Crystal & Symmetry & Functional & Remark & E$_B$ of the lowest-lying direct exciton [eV] & Energy of the first bright exciton [eV] & Index of refraction at 589 nm (excitons included) \\
\hline
La$_6$MoO$_{12}$ & R-3 & G0W0+BSE & doubtful & 1.255 & 3.698 & 2.097 \\